Computed values

HSE predicts that Zn3HgSeTe3 in Pmm2, No. 25 has a volume of 28.9 Å³/atom. r2SCAN+SOC predicts that PtRh3Mo4 in Cmm2, No. 35 has an enthalpy of formation of -0.25 eV per atom. GGA-PBEsol gives AuYS2 in C2/m, No. 12 (with the lattice vectors of YAuSe2) a theoretical smallest valence-to-conduction band gap at the same k-point of 2.388 eV. LDA (VWN) gives L10 MnPt (+2.25% (110) biaxial strain) a magnetic moment of 0.00 μB/atom. r²SCAN predicts that Sn2CdBeP4 in I-4, No. 82 (remark: doubtful) has an average electron effective mass of 0.26 m₀. mBEEF gives marcasite FeS2 in Pnnm a theoretical smallest valence-to-conduction band gap at the same k-point of 2.090 eV. r²SCAN predicts that Mn3Co in Pm-3m (remark: doubtful) has a lattice parameter a of 3.449 angstrom, a density of 9.052 g/cm³ and a mean nearest-neighbour (NN) spacing of 2.439 angstrom. r²SCAN predicts that M-fergusonite lutetium niobate has a volume of 11.9 Å³/atom.